Simulation summary

- Ca2Pd2Zn [Immm], element: Zn: r²SCAN, harmonic r2SCAN frequency of the lowest optical mode at Γ (negative values denote imaginary frequencies) 95 1/cm, frequency of the top phonon branch at Γ at the r2SCAN level, ignoring LO-TO splitting 209 1/cm, r2SCAN minimum phonon frequency ω_min over cell-doubling modes (< 0 if imaginary) 55 1/cm, wavenumber of the largest imaginary mode at the r²SCAN level (written as negative, 0 if absent) 0 1/cm, maximum phonon energy ħω_max (r²SCAN) 225 1/cm, first moment of the normalized r2SCAN phonon density of states 133 1/cm